Computed values

| compound | system | method | remark | change in standard Gibbs free energy at 25 °C [kJ mol⁻¹] |
|---|---|---|---|---|
| aqueous conversion of [RuO3(OH)2]²⁻ (trigonal bipyramidal, triplet) to [RuO4]²⁻ (tetrahedral, triplet) | balanced by liquid water | ωB97M-V/SMD//B3LYP-D4 with no outer waters | not checked against measurements | 16.9 |
| aqueous conversion of [Cu(C6H5O7)(OH)(H2O)]²⁻ (distorted square pyramidal, doublet, ligand bound by 1 alcohol OH and 2 carboxyl O, protonated at coordinated alcohol O) to [Cu(C6H5O7)(OH)(H2O)2]²⁻ (octahedral, doublet, ligand bound by 1 alcohol OH and 2 carboxyl O, protonated at coordinated alcohol O) | balanced by liquid water; ligand, in any protonation state: citrate | LC-ωPBE-D3(BJ)/SMD//B3LYP-D4 with no outer waters | not checked against measurements | 18.4 |
| aqueous conversion of [NiCl(OH)(H2O)4] (octahedral, triplet) to [NiCl(OH)(H2O)3] (square pyramidal, triplet) | balanced by liquid water | r2SCAN-D4/SMD//B3LYP-D4 with no outer waters | not checked against measurements | 14.4 |
| aqueous conversion of [Cr(OH)(H2O)4]⁺ (square pyramidal, quintet) to [Cr(OH)(H2O)5]⁺ (octahedral, quintet) | balanced by liquid water | r2SCAN-D4/SMD//B3LYP-D4 with no outer waters | not checked against measurements | 10.8 |